DFT results

rock-salt indium(II) telluride, -3% uniaxial strain along [001], other dimensions held by PBE+D3(BJ) (remark: doubtful) => energy relative to the unstrained structure 9.570 meV/atom
ordered W0.5Mo0.5S2, 2D slab, +3.2% uniaxial strain along a shortest lattice vector, other dimensions held by GGA-PBEsol => energy relative to the unstrained structure 12.38 meV/atom, σ2D (uniaxial, tensile positive) 4.169 N/m
CuPt-ordered InAs0.5Sb0.5 (No. 160), +1.6% biaxial strain in the (11-20) plane by LDA => energy relative to the unstrained structure 4.762 meV/atom, average in-plane stress (σxx + σyy)/2 (tensile > 0) 1.526 GPa
ordered Ge0.25Si0.75 (No. 10), +1.6% biaxial strain in the (001) plane by GGA-PBEsol => energy relative to the unstrained structure 6.202 meV/atom, average in-plane stress (σxx + σyy)/2 (tensile > 0) 2.993 GPa
TaNbP2 (Imm2), +4.5% uniaxial strain along [010] by r²SCAN => energy relative to the unstrained structure 24.90 meV/atom, applied uniaxial stress (σ > 0 for tension) 11.10 GPa
wurtzite GaSb (P63mc), -1.5% uniaxial strain along [11-20], other dimensions held by SevenNet-0 (machine-learned potential) => energy relative to the unstrained structure 1.388 meV/atom, applied uniaxial stress (σ > 0 for tension) -0.998 GPa
ordered Ge0.4Si0.6 (No. 160), +2.4% biaxial strain in the (0001) plane, other dimensions held by Tersoff (force field) => energy relative to the unstrained structure 16.00 meV/atom, average in-plane stress (σxx + σyy)/2 (tensile > 0) 4.825 GPa
CaAg (Cmcm), +1% biaxial strain in the (001) plane by MACE-MPA-0 (machine-learned potential) => energy relative to the unstrained structure 0.616 meV/atom, average in-plane stress (σxx + σyy)/2 (tensile > 0) 0.355 GPa
SnGeTe2 (Pm), +2% biaxial strain in the (001) plane by GGA-PBE => energy relative to the unstrained structure 5.829 meV/atom, average in-plane stress (σxx + σyy)/2 (tensile > 0) 1.478 GPa
Y3Sc2AlN6 (No. 156), +1.2% uniaxial strain along [11-20] by GGA-PBE => energy relative to the unstrained structure 1.383 meV/atom, applied uniaxial stress (σ > 0 for tension) 2.994 GPa
BO2N, sheet, +1% uniaxial strain in its plane, at right angles to a shortest lattice vector, other dimensions held by GGA-PBEsol => energy relative to the unstrained structure 0.454 meV/atom, σ2D (uniaxial, tensile positive) 1.323 N/m
dolomite-type Mg0.5Cd0.5CO3 (No. 148), +5.4% shear strain between [1-100] and [0001] by MACE-MPA-0 (machine-learned potential) => energy relative to the unstrained structure 3.660 meV/atom, shearing stress (τ) 2.014 GPa
ordered Sn0.1Ge0.7Si0.2 (No. 160), +1% biaxial strain in the (0001) plane by PET-MAD-S 1.6 (machine-learned potential) => energy relative to the unstrained structure 1.952 meV/atom, average in-plane stress (σxx + σyy)/2 (tensile > 0) 1.316 GPa
Sn2PbSi (No. 25), -1.5% biaxial strain in the (001) plane by LAK => energy relative to the unstrained structure 3.488 meV/atom, average in-plane stress (σxx + σyy)/2 (tensile > 0) -1.089 GPa
In3PAsBi (No. 6), -0.8% biaxial strain in the (001) plane by SevenNet-0 (machine-learned potential) => energy relative to the unstrained structure 0.677 meV/atom, average in-plane stress (σxx + σyy)/2 (tensile > 0) -0.429 GPa
h-TiAl2, -1.5% biaxial strain in the (001) plane by PET-OMat-S (machine-learned potential) => energy relative to the unstrained structure 4.662 meV/atom, average in-plane stress (σxx + σyy)/2 (tensile > 0) -3.196 GPa
ordered MoS1.5Se0.5 (No. 156), -1% uniaxial strain along [1-100] by PBE+D3(BJ) => energy relative to the unstrained structure 1.259 meV/atom, applied uniaxial stress (σ > 0 for tension) -2.123 GPa
AgZn2InSe4 (No. 6), -3.6% biaxial strain in the (001) plane by PET-MAD-S 1.6 (machine-learned potential) => energy relative to the unstrained structure 16.97 meV/atom, average in-plane stress (σxx + σyy)/2 (tensile > 0) -3.037 GPa
ordered BaZr0.5Ti0.5O3 (No. 225), +1.6% biaxial strain in the (110) plane, other dimensions held by LDA+U+SOC => energy relative to the unstrained structure 8.987 meV/atom, average in-plane stress (σxx + σyy)/2 (tensile > 0) 6.520 GPa
α-aluminium sulphide, +1% biaxial strain in the (0001) plane by PET-MAD-S 1.6 (machine-learned potential) => energy relative to the unstrained structure 0.962 meV/atom, average in-plane stress (σxx + σyy)/2 (tensile > 0) 0.702 GPa
Ti3CN2 (No. 164), +0.5% biaxial strain in the (0001) plane by CHGNet 0.3.0 (machine-learned potential) => energy relative to the unstrained structure 0.546 meV/atom, average in-plane stress (σxx + σyy)/2 (tensile > 0) 1.794 GPa
nickel digermanide (No. 64), -2% biaxial strain in the (001) plane by SevenNet-0 (machine-learned potential) => energy relative to the unstrained structure 5.159 meV/atom, average in-plane stress (σxx + σyy)/2 (tensile > 0) -2.761 GPa
rutile HfO2 (P42/mnm), +3.6% biaxial strain in the (001) plane, other dimensions held by GGA-PBE => energy relative to the unstrained structure 40.60 meV/atom, average in-plane stress (σxx + σyy)/2 (tensile > 0) 13.29 GPa
VCoSi (F-43m), +3% uniaxial strain along [001], other dimensions held by AM05 => energy relative to the unstrained structure 11.93 meV/atom, applied uniaxial stress (σ > 0 for tension) 9.679 GPa